DFT results

With r²SCAN, we obtain for CoCrO3 (space group R3c) a net spin moment of 0.60 μ_B/atom.
Calculations on BaMg2IrH8 (space group P-3m1) with r²SCAN yield a net spin moment of 0.00 μ_B/atom.
Calculations on Ni2(BO3)F (space group Pna21) with r²SCAN+U yield a largest altermagnetic splitting between spin-up and spin-down bands of 0.08 eV, an average altermagnetic spin splitting of 0.010 eV and an energy of the lowest non-altermagnetic order relative to the lowest altermagnetic order of 0.4 meV per magnetic atom.
Calculations on P2Te3 (space group Cm) with r²SCAN+rVV10 yield a formation energy per atom of 0.17 eV per atom.
Calculations on GaAsO3 (space group P6322) with r²SCAN+rVV10 yield a theoretical density of 4.90 g/cm^3, an energy relative to competing phases of 28 meV per atom and an energy of cohesion of 4.62 eV per atom.
With HSE06, we obtain for TlInTeSe (space group Cm) a computed E_gap of 1.93 eV.
Calculations on Au2InSn3 (space group Pn-3m) with r²SCAN yield a net spin moment of 0.00 μ_B/atom.
Calculations on Nb3Mn8Zn2Al3 (space group I4/mmm) with r²SCAN yield a net spin moment of 1.40 μ_B/atom.